Task: estimate the PBEsol result for tetragonal (P42/nmc) HfO2 with Y on 12.5% of the cation sites, Si on 6.25% of the cation sites and compensating vacancies on 3.12% of the O sites (stress-free, one quasi-random Hf26Y4Si2O62 cell) (remark: the same calculation in r2SCAN+rVV10 missed its lab check; the polar phase is strongly distorted).
Answer: total energy relative to the ferroelectric orthorhombic phase (Pca21) -53.2 meV per formula unit

Q: What does HSE06 on r2SCAN+rVV10 geometries give for the P21/c monoclinic phase of Hf₀.₅Zr₀.₅O₂ with Ni dopants at 6.25% of cation sites and charge-neutralizing O vacancies at 3.12% of sites (unstressed, disorder represented by a single Hf₁₅Zr₁₅Ni₂O₆₂ quasirandom cell) (remark: not checked against measurements)?
A: The total energy relative to the ferroelectric orthorhombic phase (Pca21) is -64.5 meV per formula unit.

Task: estimate the PBEsol result for nonpolar orthorhombic Pbcn HfO₂ co-doped with 6.25% Al on the cation sublattice and 3.12% F on the anion sublattice (unstressed, disorder represented by a single Hf₃₀Al₂O₆₂F₂ quasirandom cell) (remark: not checked against measurements).
Answer: total energy relative to the ferroelectric orthorhombic phase (Pca21) 36.1 meV per formula unit

Task: estimate the PBEsol result for non-polar orthorhombic (Pbcn) Hf0.5Zr0.5O2 with Ti on 9.38% of the cation sites (stress-free, one quasi-random Zr15Hf14Ti3O64 cell) (remark: not checked against measurements).
Answer: total energy relative to the ferroelectric orthorhombic phase (Pca21) 55.2 meV per formula unit

Q: What does r2SCAN give for t-phase ZrO₂ (P42/nmc) with 6.25% Sm (cation-site basis) and 1.56% compensating O vacancies (O-site basis) (unstressed, disorder represented by a single Zr₃₀Sm₂O₆₃ quasirandom cell) (remark: the same calculation in r2SCAN+rVV10 missed its lab check)?
A: The total energy relative to the ferroelectric orthorhombic phase (Pca21) is 4.2 meV per formula unit.

Q: What does HSE06 on r2SCAN+rVV10 geometries give for ZrO₂ + 6.25 at.% Gd + 6.25 at.% Ta (cation basis), orthorhombic Pbca, antipolar (unstressed, disorder represented by a single Zr₂₈Gd₂Ta₂O₆₄ quasirandom cell) (remark: not checked against measurements)?
A: The total energy relative to the ferroelectric orthorhombic phase (Pca21) is -7.8 meV per formula unit.

Q: What does LDA give for Fe:ZrO₂ in the antipolar Pbca phase, 6.25 cation% Fe, with compensating V_O on 1.56% of O sites (unstressed, disorder represented by a single Zr₃₀Fe₂O₆₃ quasirandom cell) (remark: not checked against measurements)?
A: The total energy relative to the ferroelectric orthorhombic phase (Pca21) is -5.1 meV per formula unit.

Task: estimate the r2SCAN result for Dy:ZrO₂ in the antipolar Pbca phase, 18.8 cation% Dy, with compensating V_O on 4.69% of O sites (unstressed, disorder represented by a single Zr₂₆Dy₆O₆₁ quasirandom cell) (remark: not checked against measurements; the polar phase is strongly distorted; a more distorted form of the stress-free polar phase is lower; the antipolar phase is strongly distorted; a more distorted form of the stress-free antipolar phase is lower).
Answer: total energy relative to the ferroelectric orthorhombic phase (Pca21) -9.9 meV per formula unit

Task: estimate the r2SCAN+rVV10 result for non-polar orthorhombic (Pbcn) Hf0.5Zr0.5O2 with Al on 12.5% of the cation sites and Nb on 12.5% of the cation sites (stress-free, one quasi-random Hf12Zr12Al4Nb4O64 cell) (remark: not checked against measurements).
Answer: total energy relative to the ferroelectric orthorhombic phase (Pca21) 13.5 meV per formula unit

Task: estimate the PBEsol result for P42/nmc-phase ZrO₂ with 3.12% Ca cation substitution, charge-compensated by vacancies on 1.56% of O sites, plus uncompensated vacancies on another 1.56% of O sites (unstressed, disorder represented by a single Zr₃₁CaO₆₂ quasirandom cell) (remark: the same calculation in r2SCAN+rVV10 missed its lab check).
Answer: total energy relative to the ferroelectric orthorhombic phase (Pca21) 10.9 meV per formula unit

Task: estimate the r2SCAN+rVV10 result for Y/Ta co-doped orthorhombic Pbcn HfO₂ with 3.12% Y and 3.12% Ta on the cation sites (unstressed, disorder represented by a single Hf₃₀YTaO₆₄ quasirandom cell) (remark: not checked against measurements).
Answer: total energy relative to the ferroelectric orthorhombic phase (Pca21) 62.4 meV per formula unit

Q: What does r2SCAN give for non-polar orthorhombic (Pbcn) Hf0.5Zr0.5O2 with S on 3.12% of the anion sites (stress-free, one quasi-random Hf16Zr16O62S2 cell) (remark: not checked against measurements)?
A: The total energy relative to the ferroelectric orthorhombic phase (Pca21) is 10.6 meV per formula unit.

Q: What does r2SCAN+rVV10 give for Cd:HfO₂ in the antipolar Pbca phase, 6.25 cation% Cd, with compensating V_O on 3.12% of O sites (unstressed, disorder represented by a single Hf₃₀Cd₂O₆₂ quasirandom cell) (remark: not checked against measurements)?
A: The total energy relative to the ferroelectric orthorhombic phase (Pca21) is -22.5 meV per formula unit.

Q: What does HSE06 on r2SCAN+rVV10 geometries give for the P21/c monoclinic phase of HfO₂ with Gd dopants at 6.25% of cation sites and charge-neutralizing O vacancies at 1.56% of sites (unstressed, disorder represented by a single Hf₃₀Gd₂O₆₃ quasirandom cell) (remark: not checked against measurements)?
A: The total energy relative to the ferroelectric orthorhombic phase (Pca21) is -59.4 meV per formula unit.

Q: What does HSE06 on r2SCAN+rVV10 geometries give for HfO₂ with the monoclinic P21/c structure and dual cation substitution by La (12.5%) and W (6.25%) (unstressed, disorder represented by a single Hf₂₆La₄W₂O₆₄ quasirandom cell) (remark: not checked against measurements; the monoclinic phase is strongly distorted)?
A: The total energy relative to the ferroelectric orthorhombic phase (Pca21) is -61.8 meV per formula unit.

Task: estimate the PBEsol result for Fe-doped orthorhombic Pbcn HfO₂ with 18.8% of cation sites doped and charge-compensating O vacancies on 4.69% of O sites (unstressed, disorder represented by a single Hf₂₆Fe₆O₆₁ quasirandom cell) (remark: not checked against measurements).
Answer: total energy relative to the ferroelectric orthorhombic phase (Pca21) 35.1 meV per formula unit

Q: What does LDA give for the tetragonal polymorph of ZrO₂ (P42/nmc) with 6.25% of its cation sites taken by La and 6.25% by Nb (unstressed, disorder represented by a single Zr₂₈La₂Nb₂O₆₄ quasirandom cell) (remark: the same calculation in r2SCAN+rVV10 missed its lab check)?
A: The total energy relative to the ferroelectric orthorhombic phase (Pca21) is -11.2 meV per formula unit.

Q: What does r2SCAN+rVV10 give for a tetragonal (P42/nmc) ZrO₂ supercell with 6.25 Sr atoms per 100 cation sites and 3.12 compensating vacancies per 100 O sites, with the dopants filling consecutive cation planes stacked along [001] of the polar phase (Zr₃₀Sr₂O₆₂ supercell, cell shape and volume relaxed to zero stress) (remark: this method missed its lab check; the tetragonal cell is distorted, and is tetragonal only on average)?
A: The total energy relative to the ferroelectric orthorhombic phase (Pca21) is -18.5 meV per formula unit.

Task: estimate the r2SCAN+rVV10 result for ZrO₂:Nb,N (antipolar Pbca, Nb = 12.5% of cations, N = 6.25% of anions) (unstressed, disorder represented by a single Zr₂₈Nb₄O₆₀N₄ quasirandom cell) (remark: not checked against measurements).
Answer: total energy relative to the ferroelectric orthorhombic phase (Pca21) -4.3 meV per formula unit

Task: estimate the LDA result for non-polar orthorhombic (Pbcn) HfO2 with Sc on 12.5% of the cation sites and Nb on 12.5% of the cation sites (stress-free, one quasi-random Hf24Sc4Nb4O64 cell) (remark: not checked against measurements).
Answer: total energy relative to the ferroelectric orthorhombic phase (Pca21) 100.7 meV per formula unit

Task: estimate the HSE06 on r2SCAN+rVV10 geometries result for t-phase ZrO₂ (P42/nmc) with 6.25% Pb (cation-site basis) and 3.12% compensating O vacancies (O-site basis) (unstressed, disorder represented by a single Zr₃₀Pb₂O₆₂ quasirandom cell) (remark: the same calculation in r2SCAN+rVV10 missed its lab check).
Answer: total energy relative to the ferroelectric orthorhombic phase (Pca21) 11.8 meV per formula unit

Q: What does r2SCAN give for P42/nmc-phase HfO₂ whose cation sites are 6.25% La and whose anion sites are 3.12% F (unstressed, disorder represented by a single Hf₃₀La₂O₆₂F₂ quasirandom cell) (remark: the same calculation in r2SCAN+rVV10 missed its lab check; the tetragonal cell has distorted in this method)?
A: The total energy relative to the ferroelectric orthorhombic phase (Pca21) is 51.6 meV per formula unit.

Task: estimate the HSE06 on r2SCAN+rVV10 geometries result for t-phase HfO₂ (P42/nmc) with 6.25% Sc (cation-site basis) and 1.56% compensating O vacancies (O-site basis) (unstressed, disorder represented by a single Hf₃₀Sc₂O₆₃ quasirandom cell) (remark: the same calculation in r2SCAN+rVV10 missed its lab check).
Answer: total energy relative to the ferroelectric orthorhombic phase (Pca21) 55.4 meV per formula unit

Q: What does HSE06 on r2SCAN+rVV10 geometries give for non-polar orthorhombic (Pbcn) HfO2 with Sc on 6.25% of the cation sites and Nb on 6.25% of the cation sites (stress-free, one quasi-random Hf28Sc2Nb2O64 cell) (remark: not checked against measurements)?
A: The total energy relative to the ferroelectric orthorhombic phase (Pca21) is -14.6 meV per formula unit.